crystal	system	theory	remark	result
α-cristobalite SiO2(101) with 4.9 single silanols per nm²	O atom (in C4H12NO3Si; bonded to O and Si) of the adsorbed product of the step O-SiMe2(NMe2)* + O3 → O-SiMe(NMe2)(OOOMe)* (earlier: SiMe2(NMe2)2 binds at O-H and loses NMe2 as HNMe2), coverage 0.61 per nm²	r2SCAN ΔSCF on r2SCAN+rVV10 geometries	its lab check passed, but had no case like this; the product may have lower forms	initial-state part of BE(O 1s) − BE(substrate O 1s) 0.62 eV
Si(001)–SiO2 interface	O atom (bonded to 2 Si at 1.61 to 1.62 Å with an angle of 138°; 3.8 Å from the defect's centre; 0.3 Å into the Si from the interface) at C on Si's site with added H (charge 0; spin moment 1 μB; 3.7 Å into the Si from the interface) in a stack	PBEsol ΔSCF on HSE06 geometries	atoms' shifts narrowly missed their lab check; one small model of the interface; includes this model's interface dipole	initial-state part of ΔEB(O 1s) w.r.t. the mean EB of interior sites in amorphous SiO2 with the defect absent -0.11 eV; screening contribution to the O 1s binding-energy shift with respect to the average inside the a-SiO2 without the defect -0.91 eV
hydroxyl-covered (0001) face of alpha-Al2O3 bearing 15.3 bridged OH groups per square nanometre	O atom (in a molecule with no bond to the surface; bonded to H and O; accepting an H bond from O) of intact adsorbed H2O2, adsorption density 0.73 nm⁻²	r2SCAN ΔSCF on r2SCAN+rVV10 geometries	-	initial-state part of BE(O 1s) − BE(substrate O 1s) 3.65 eV
bare monoclinic HfO2(-111)	O atom (bonded to Mo) of intact adsorbed MoOCl4, coverage 0.76 per nm²	r2SCAN ΔSCF on r2SCAN+rVV10 geometries	not checked against measurements	initial-state contribution to the oxygen 1s chemical shift from oxygen bonded to molybdenum in MoOCl4 vapour -1.00 eV
pristine InP (110) facet	O atom (in O3Ru; bonded to Ru, and to In of the surface) of reacted RuO4 (split into O3Ru (on In and P) and O (on In and P)), adsorption density 0.68 nm⁻²	r2SCAN ΔSCF on r2SCAN+rVV10 geometries	not checked against measurements; other products may be lower	initial-state contribution to the oxygen 1s chemical shift from oxygen bonded to ruthenium in RuO4 vapour -1.52 eV
bare monoclinic ZrO2(-111)	surface O atom (bonded to 2 Zr, and to C of the adsorbate; level with the adsorbate-free surface's top heavy atom) beside intact adsorbed dicobalt hexacarbonyl tert-butylacetylene, coverage 0.75 per nm²	r2SCAN ΔSCF on r2SCAN+rVV10 geometries	its lab check passed, but had no case like this; at best metastable, as a reacted form is lower	initial-state part of BE(O 1s) − BE(substrate O 1s) 0.71 eV
pristine Cu2O (111) facet	O atom (bonded to C; one of 5 alike) of intact adsorbed Mo(CO)6, adsorption density 0.81 nm⁻²	r2SCAN ΔSCF on r2SCAN+rVV10 geometries	not checked against measurements; another termination may be more stable; the surface is metastable, as it has a lower form; partly dissociated, with a bond stretched by over 18%; includes a rearrangement of the slab; a bond of the surface opens	initial-state part of the O 1s shift (relative to O bonded to C in gaseous hexacarbonylmolybdenum) 0.22 eV
hydroxylated bixbyite In2O3(111), with 3.4 bridging OH per nm²	O atom (in CH3O3S; bonded to S, and to In of the surface; one of 3 alike) of the adsorbed product of the step OH* + MeSO3H → O3SMe* + H2O, coverage 0.56 per nm²	r2SCAN ΔSCF on r2SCAN+rVV10 geometries	not checked against measurements; the product may have lower forms	initial-state part of the O 1s shift (relative to O bonded to S in gaseous MeSO3H) 0.04 eV
hydroxylated hexagonal La2O3(0001), with 10.0 OH per nm²	surface O atom (bonded to H and 2 La; 0.1 Å above the adsorbate-free surface's top heavy atom) beside the adsorbed product of the step O-Zr(NEtMe)3* + H2O → O-Zr(NEtMe)2(OH)* + HNEtMe (earlier: Zr(NEtMe)4 binds at O-H and loses NEtMe as HNEtMe), coverage 0.83 per nm²	r2SCAN ΔSCF on r2SCAN+rVV10 geometries	its lab check passed, but had no case like this; one of several forms of this termination; the surface is metastable, as it has a lower form; the substrate's O line converged slowly; the product may have lower forms	initial-state part of BE(O 1s) − BE(substrate O 1s) 0.91 eV
clean wurtzite ZnO(10-10)	surface O atom (bonded to 2 Zn, and to Mo of the adsorbate; level with the adsorbate-free surface's top heavy atom) beside intact adsorbed MoF6, adsorption density 0.75 nm⁻²	r2SCAN ΔSCF on r2SCAN+rVV10 geometries	its lab check passed, but had no case like this; at best metastable, as a reacted form is lower; a bond of the surface opens	initial-state part of BE(O 1s) − BE(substrate O 1s) 1.38 eV